Simulation summary

When C in place of O in a stack of (001) monoclinic HfO$_{2}$ between (001) TaN electrodes (2.2 Å from the electrode's outer plane at interface 1, at a site bonded to 2 Hf + 1 Ta, 7.5×10¹³ per cm²) is calculated with HSE (remark: one site in one model; not checked against measurements), the ΔE$_{f}$ at the electrode Fermi energy (reference states: graphite, O$_{2}$ molecule) is 4.99 eV. We ran r2SCAN+rVV10 on an unsupported (100) nanosheet of 8 cation layers taken from the Pbcn polymorph of SnO$_{2}$ (isostructural with α-PbO$_{2}$) (indexed on a 4.7 × 5.7 × 5.2 Å cell, bare) (remark: not checked against measurements) and found that its average bond length of 2-fold coordinated surface O is 1.98 Å, its average net atomic charge (Bader) of surface oxygen with 2 cation neighbors is -1.15 e, its average bond length of 3-fold coordinated surface O is 2.06 Å and its average net atomic charge (Bader) of surface oxygen with 3 cation neighbors is -1.29 e. We ran r²SCAN on an O atom (bonded to 1 In, 1 Ga and 1 Zn; to 1 In, 1 Ga and 2 Zn without the defect; 2.80 Å from the defect) at an O vacancy (charge 0; the missing O was bonded to 2 In and 1 Ga; nearest metals In at 1.5 Å, In at 2.0 Å, Ga at 2.9 Å, Ga at 3.2 Å and In at 3.2 Å) in amorphous InGaZnO4 of low density (5.53 g/cm³) (remark: not checked against measurements; a learned potential made the glass; with the core hole its sign may differ) and found that its O 1s XPS binding energy shift (initial-state approximation) referenced to the mean of all O sites in the defect-free film is 0.19 eV and its initial-state chemical shift of the O 1s XPS binding energy from the same atom's defect-free value is 0.04 eV. When the gas-phase dissociative ionization e⁻ + HiPr-amd → (CH3)2CHNHC(CH3)NC(CH3)2⁺ + H + 2 e⁻ (parent molecule: N,N'-diisopropylacetamidine) is calculated with B2GP-PLYP-D3(BJ)//ωB97X-D3(BJ) (remark: this method's mean absolute error is over its lab check's limit), the thermochemical threshold E$_{th}$(0 K) is 8.37 eV. We ran r2SCAN+rVV10 on the reaction [C4H9O3P]H* + Ru(EtCp)(dmpd) → [C4H9O3P]Ru(EtCp)* + Hdmpd (Ru(EtCp)(dmpd) = (2,4-dimethylpentadienyl)(ethylcyclopentadienyl)ruthenium) at a full inhibitor layer of butylphosphonic acid (bound by BuPO3H2 + OH* → PC4H10O3* + H2O; 0.7 per nm²) on methylated a-SiO$_{2}$ (SiOCH model) with 2.8 Si-CH$_{3}$ and 1.4 OH per nm² (1.45 nm² cell) (remark: one patch of a glass that a learned potential made; the slab may have a lower form) and found that its Bader partial charge on the reacting H atom in the transition-state structure is 0.37 e, its Bader partial charge on the reacting Ru atom in the transition-state structure is 0.84 e and its Bader partial charge on the reacting C atom in the transition-state structure is -0.21 e. We ran PBEsol on r2SCAN geometries on the inclusion of four hexagonally stacked layers on (111) in CdS [F-43m] (both faces together) and found that its −eΔφ across the fault, going toward the cation face (φ = electrostatic potential) is 0.130 eV. We ran CCSD(T)//ωB97X-D3(BJ) on the gas-phase ion-pair formation e⁻ + HfCl(OEt) → Hf(OEt)⁺ + Cl⁻ + e⁻ (remark: not checked against measurements; the spin-orbit correction may lower a closed shell slightly too much; spin-contaminated) and found that its thermochemical threshold E$_{th}$(0 K) is 7.77 eV. We ran ωB97M-V/SMD//B3LYP-D4 with no outer waters on [Ga(CHN$_{4}$)(H$_{2}$O)$_{5}$]²⁺ dissolved in water (octahedral, singlet, ligand bound by 1 ring N; ligand, in any protonation state: tetrazolate) and found that its energy of the highest occupied molecular orbital is -10.876 eV, its LUMO eigenvalue (state may have diffuse character) is 0.224 eV, its implicit-solvent free energy of solvation is -1084.8 kJ/mol and its μ (center-of-mass origin) is 23.84 D. We ran r²SCAN on Bi-doped Si$_{3}$Ge (P-4m2, 1.5×10²¹ cm⁻³, 12.5% of Ge sites substituted) (ordered alloy, periodic array of neutral dopants, at the undoped r2SCAN lattice, no spin-orbit coupling) (remark: not checked against measurements) and found that its ΔE$_{C}$ on doping, lowest sublevel of the split edge is -0.365 eV, its spectral weight of the lowest CBM-derived level is 83 %, its shift of the second-lowest split CBM level upon doping is 0.270 eV and its Bloch spectral weight of the next-to-lowest level of the split CB edge is 14 %. When the gas-phase reaction NbO(NMe2)3 → Nb(O)H(NMe2)2 + MeN=CH2 is calculated with CCSD(T)//PBE0-D3(BJ) (remark: not checked against measurements), the heat of reaction at 298 K (ΔH, negative if exothermic) is 179.3 kJ/mol. When a Sb$_\text{S}$ center in zinc-blende ZnS is calculated with HSE (remark: a charge may not be stable; not checked against measurements), the highest stable defect charge state is 3 e. We ran ωB97M-V//ωB97X-D3(BJ) on the gas-phase dissociative electron attachment e⁻ + Mo(O)EtCl → MoEtCl + O⁻ (remark: not checked against measurements; a ground state's spin is unsure) and found that its thermochemical threshold E$_{th}$(0 K) is 4.78 eV. When the reaction CoCp(CO)2 → Co(C5H5)(CO)* + CO* (dissociative adsorption) on clean ruthenium (0001) surface (1.01 nm² cell) is calculated with r2SCAN+rVV10, the ZPE(product) − ZPE(separated reactants) is -0.05 eV. When the gas-phase dissociative ionization e⁻ + Si(NH2)(NMe2) → Si(NMe2) + NH2⁺ + 2 e⁻ is calculated with PBE0-D3(BJ)//ωB97X-D3(BJ) (remark: not checked against measurements), the thermochemical threshold E$_{th}$(0 K) is 15.16 eV. We ran r2SCAN+rVV10 on a free-standing (100) film of 6 cation layers cut from monoclinic (P21/c) Hf0.5Zr0.5O2 (Hf and Zr in alternate planes, with 1 × (O replaced by NH) on each face per 27 Å² cell) (remark: not checked against measurements) and found that its effective coordination number (ECoN) of cation layer 1, counted from the surface (average of the two surfaces) is 5.6, its effective coordination number (ECoN) of cation layer 2, counted from the surface (average of the two surfaces) is 6.6 and its effective coordination number (ECoN) of cation layer 3, counted from the surface (average of the two surfaces) is 6.8. When substitutional oxygen on the inner sulfur sublattice of a free-standing TiS$_{3}$ monolayer is calculated with HSE, the stable defect charge q (E$_{F}$ = midgap) is 0.00 e and the only stable charge state q is 0.00 e. We ran PBEsol ΔSCF on r2SCAN+rVV10 geometries on a surface Al atom (bonded to 6 Ru and 3 Al, and to Cl of the adsorbate; level with the adsorbate-free surface's top heavy atom) beside reacted SiHCl3 (split into Cl2Si (on Ru), H (on Ru) and Cl (on Al and Ru)) on clean RuAl(110) surface (coverage 1.00 per nm²) (remark: its lab check passed, but had no case like this; other products may be lower) and found that its Al 2p3/2 binding energy shift relative to the substrate peak is 0.64 eV. When the reaction Hf(NMe2)4 → HfC8H24N4(H)* (in which the surface's O-H bond parts, with what it took from the surface in brackets; Hf(NMe2)4 = tetrakis(dimethylamido)hafnium) at a full inhibitor layer of aniline (bound by aniline + OH* → C6H6N* + H2O; 4.2 per nm²), less one molecule per cell, on a-HfO$_{2}$ with an OH site density of 6.7 sites/nm² (1.19 nm² cell) is calculated with optB88-vdW//r2SCAN+rVV10 (remark: not checked against measurements; one patch of a glass that a learned potential made), the reaction energy before product desorption, relative to the separated reactants is -1.54 eV. When the Si-terminated TaSi$_{2}$(10$\bar{1}$2) slab with Ru substituted at one Si site 1.9 Å below the surface is calculated with r2SCAN+rVV10 on rescaled rev-vdW-DF2 geometries (remark: the same calculation in rev-vdW-DF2 missed its lab check on pure metals), the substitutional energy of Ru at the Si site (μ_Ru and μ_Si from the pure solids) is 1.23 eV and the energy change on moving the impurity to this site from an equivalent site 4.2 Å below the surface is -0.53 eV. We ran r²SCAN on interstitial Cr in 4H-SiC [P63mc] and found that its Bader charge of the Cr atom in charge state +3 is 1.17 e, its Bader charge of the Cr atom in charge state +2 is 0.83 e, its Bader charge of the Cr atom in charge state +1 is 0.45 e and its Bader charge of the Cr atom in charge state 0 is 0.25 e. When a F$_\text{O}$ center in sinoite (disilicon dinitride oxide) (charge +1, atom: N with 3 Si at 1.68 to 1.75 Å, 2.7 Å from the defect) is calculated with HSE06 ΔSCF on r2SCAN geometries (remark: such values missed their lab check), the N 1s core-level shift relative to the perfect crystal is 1.03 eV. When polar orthorhombic (Pca21) HfO2 with Be on 9.38% of the cation sites and compensating vacancies on 4.69% of the O sites (stress-free, one quasi-random Hf29Be3O61 cell, single domain, axis 1 the long one and 3 along the polarization as counted from fluorite) is calculated with r²SCAN (remark: not checked against measurements; the polar phase is strongly distorted; a more distorted form of the stress-free polar phase is lower), the elastic stiffness constant C$_{44}$ is 68 GPa, the elastic stiffness constant C$_{55}$ is 59 GPa and the elastic stiffness constant C$_{66}$ is 84 GPa. When a surface Mo atom (bonded to 10 Mo, and to Al of the adsorbate; 0.1 Å below the adsorbate-free surface's top heavy atom) beside intact adsorbed AlMe2(OiPr) on bare Mo(110) (coverage 0.89 per nm²) is calculated with r2SCAN ΔSCF on r2SCAN+rVV10 geometries (remark: its lab check passed, but had no case like this; at best metastable, as a reacted form is lower), the Mo 3d5/2 BE (vs. E$_{F}$, one-point calibration to experiment) is 227.43 eV, the Mo 3d5/2 binding energy shift relative to the substrate peak is -0.47 eV, the initial-state contribution to the Mo 3d5/2 core-level shift relative to the substrate peak is -0.42 eV and the Mo 3d5/2 XPS shift due to final-state effects, measured from the substrate's own peak is -0.05 eV. When a C atom (bonded to 2 H, C and Al; C-C 1.53 Å, C-Al 1.99 Å; one of 2 alike) of intact adsorbed AlEt3 on Si(100)-p(2×2) (clean, buckled dimers) (coverage 0.85 per nm²) is calculated with r2SCAN on r2SCAN+rVV10 geometries (remark: at best metastable, as a reacted form is lower), the atoms-in-molecules (AIM) charge on C in the ground state is -0.57 e, the Bader charge on core-ionised C, counting the hole's positive charge is -1.27 e, the screening electrons gained by the adsorbate with the core hole (Bader count, which overstates charge transfer) is 0.19 and the highest minus lowest initial-state C 1s core-level shift (CLS) among like atoms is 0.32 eV.